First-principles data

* CrFe5Si2 (space group I4/mmm): PET-OMat-S (machine-learned potential) formation energy -0.2 eV per atom
* Sc$_{3}$Mg$_{5}$ (space group I4/mmm, No. 139): r2SCAN volume 23 Å³ per atom
* Pb3Be2S5 (space group R3m): HSE06 calculated smallest direct gap 1.851 eV
* C4H20B4Cl2N2O6 (space group P-1), at 1 GPa: HSE06+D3 longest distance from Cl to its first shell of neighbours 2.142 Å, change in volume -6.635 %
* C15 Co$_{2}$Nb, ε_[001] = -3%, uniaxial: PBEsol (remark: doubtful: the average over energy may be far from the value at the Fermi level itself, and can even change the other way) density of states within about 0.2 eV of the Fermi level 1.538 states/eV per atom
* Ir5Ge (space group C2/m): PET-MAD-S 1.6 (machine-learned potential) volume 14 Å³ per atom
* In4Pb (space group P-3m1): WC density of states within about 0.2 eV of the Fermi level 0.442 states/eV per atom
* WCaO$_{4}$ (space group I4$_{1}$/a, No. 88), ε_[001] = -3%, uniaxial: PBEsol energy relative to the unstrained cell 4.764 meV/atom, uniaxial stress, positive in tension -3.628 GPa
* pseudobrookite-type TiSc$_{2}$O$_{5}$, +2.4% biaxial strain parallel to (001): r2SCAN (remark: doubtful) hole mass (harmonic mean over directions) 1.499 m_e
* FeC$_{4}$N$_{6}$ (space group P4$_{2}$/mnm, No. 136): r2SCAN elastic constant C33 269.0 GPa, elastic constant C44 20.74 GPa, Poisson's ratio (Hill average) 0.387
* CH$_{2}$ClI (space group Pna2$_{1}$, No. 33): DD-RSH-CAM calculated smallest direct gap 6.194 eV
* H$_{8}$N$_{2}$ClF (space group F$\bar{4}$3m, No. 216), P = 5 GPa: BEEF-vdW mean electron effective mass 0.46 electron masses
* PtCo$_{2}$ (space group Cmcm, No. 63), ε_[100] = -2.4%, uniaxial: PBEsol energy relative to the unstrained cell 5.546 meV/atom, uniaxial stress, positive in tension -6.088 GPa
* MnAl$_{4}$CuSe$_{8}$ (space group R3m, No. 160): PET-OMat-S (machine-learned potential) shear modulus (Hill average) 28.59 GPa, Young's modulus (Hill average) 75.44 GPa, elastic constant C11 115.9 GPa, elastic constant C12 50.84 GPa, elastic constant C13 41.25 GPa, elastic constant C33 127.3 GPa
* Ag$_{2}$Mn$_{3}$Ir (space group Pm, No. 6): r2SCAN formation energy -0.1 eV per atom
* Y2PtZnO6 (space group R-3): r2SCAN calculated smallest direct gap 2.364 eV
* VOCl, sheet, +1.2% biaxial strain in its plane: r2SCAN largest spin moment on one atom 1.880 μB, energy relative to the unstrained cell 2.474 meV/atom, mean in-plane stress, positive in tension 1.808 N/m
* Os4Al (space group I4/m), on the lattice of Fe4Al: PBEsol (remark: doubtful) density of states within about 0.2 eV of the Fermi level 0.650 states/eV per atom
* InHf$_{2}$P (space group P6$_{3}$/mmc, No. 194): mBEEF density of states within about 0.2 eV of the Fermi level 0.283 states/eV per atom
* NiCoY$_{2}$ (space group P4/mmm, No. 123): v2-sregTM density of states within about 0.2 eV of the Fermi level 0.535 states/eV per atom, mean Fermi velocity 5.167 10⁵ m/s, spin polarisation near the Fermi level 23.87 %, largest spin moment on one atom 1.222 μB
* AuLiRb$_{2}$H$_{6}$ (space group I4/mmm, No. 139), ε_[100] = +1%, uniaxial: HSE06 (remark: doubtful) mean electron effective mass 0.90 electron masses
* Co$_{7}$RuTa$_{4}$ (space group P2/m, No. 10): PBEsol formation energy -0.2 eV per atom
* Al$_{2}$Cu$_{3}$La (space group P6/mmm, No. 191): r2SCAN volume 17 Å³ per atom
* CsSiH (space group P21/m): PBEsol mean distance from the Si site to its first shell of neighbours 1.556 Å